At the CHGNet 0.3.0 (machine-learned potential) level, monoclinic SiGe (Cm, #8) (+1.2% [010] uniaxial strain) shows an E_strain of 0.301 meV atom⁻¹ and a uniaxial tensile stress (negative in compression) of 0.339 GPa.
At the r2SCAN+rVV10 level, anhydrite (CaSO₄) (Cmcm, #63) (+1% biaxial strain in (100), no Poisson relaxation) shows an effective mass of electrons of 0.51 m_e.